| compound | space group | theory | result |
|---|---|---|---|
| RbK2ZnCl5 | I4/mcm, #140 | r2SCAN+rVV10 | per-atom electron population of the occupied Cl(3p) states 5.7; occupied Cl 3p band centre relative to the VBM -1.48 eV |
| potassium tetrachloroferrate(III) (KFeCl4) | Pnna, #52 | r2SCAN+U+rVV10 | band gap pressure coefficient -70.5 meV/GPa; calculated V(dE_g/dV) 0.99 eV; calculated slope of the minimum direct gap vs. ln(V/V_0) 0.95 eV; log-log slope of magnetic moment versus volume 0.03; bulk modulus (K) 14.1 GPa |